DFT results

| Formula | Symmetry | Case | Theory | Remark | Result |
|---|---|---|---|---|---|
| Ti₆PtIn | Pm-3 | at 6 GPa | PBEsol+DMFT | - | maximum dynamically screened moment of a d shell in the paramagnetic state 0.221 μ_B; largest instantaneous d-shell moment m_inst 1.659 μ_B; quasiparticle mass enhancement 1.221 |
| Fe₅Pb₂Ge | I4/mmm | - | PBEsol+DMFT | - | maximum dynamically screened moment of a d shell in the paramagnetic state 2.471 μ_B; largest instantaneous d-shell moment m_inst 2.678 μ_B; quasiparticle mass enhancement 3.116 |
| quaternary Heusler CrFeCoGe | F-43m | (001) in-plane biaxial strain of +1.6%, no out-of-plane cell relaxation | PBEsol+DMFT | - | maximum dynamically screened moment of a d shell in the paramagnetic state 2.359 μ_B; largest instantaneous d-shell moment m_inst 2.893 μ_B |
| NbPt₅Zn₂ | I4/mmm | - | PBEsol+DMFT | - | maximum dynamically screened moment of a d shell in the paramagnetic state 0.084 μ_B; largest instantaneous d-shell moment m_inst 1.707 μ_B; quasiparticle mass enhancement 1.036 |
| Pd₆AgAl₂ | Fmmm | - | PBEsol+DMFT | - | maximum dynamically screened moment of a d shell in the paramagnetic state 0.017 μ_B; largest instantaneous d-shell moment m_inst 0.654 μ_B; quasiparticle mass enhancement 1.024 |
| Mn₂Co₃Al | Cmmm | - | PBEsol+DMFT | - | maximum dynamically screened moment of a d shell in the paramagnetic state 3.151 μ_B; largest instantaneous d-shell moment m_inst 3.397 μ_B |
| ZrNi2Al5 | I4/mmm | - | PBEsol+DMFT | - | maximum dynamically screened moment of a d shell in the paramagnetic state 0.041 μ_B; largest instantaneous d-shell moment m_inst 0.923 μ_B; quasiparticle mass enhancement 1.075 |
| TaW4MoN6 | P-6m2 | +3% biaxial strain in the (11-20) plane | PBEsol+DMFT | - | maximum dynamically screened moment of a d shell in the paramagnetic state 0.150 μ_B; largest instantaneous d-shell moment m_inst 1.759 μ_B; quasiparticle mass enhancement 1.044 |
| gamma-Ti₃O₅ | - | uniaxial strain ε = -1.2% along [100] | PBEsol+DMFT | - | maximum dynamically screened moment of a d shell in the paramagnetic state 0.533 μ_B; largest instantaneous d-shell moment m_inst 1.372 μ_B; quasiparticle mass enhancement 1.627 |
| Na₂AlNiO₄ | P2/m | at 2 GPa | PBEsol+DMFT | not the ground state | maximum dynamically screened moment of a d shell in the paramagnetic state 0.965 μ_B; largest instantaneous d-shell moment m_inst 1.372 μ_B; quasiparticle mass enhancement 3.620 |
| BaCuO₆I | P312 | - | PBEsol+DMFT | - | maximum dynamically screened moment of a d shell in the paramagnetic state 1.626 μ_B; largest instantaneous d-shell moment m_inst 1.709 μ_B |
| NdPd₂Ge₂ | I4/mmm | - | PBEsol+DMFT | - | maximum dynamically screened moment of a d shell in the paramagnetic state 0.018 μ_B; largest instantaneous d-shell moment m_inst 0.754 μ_B; quasiparticle mass enhancement 1.015 |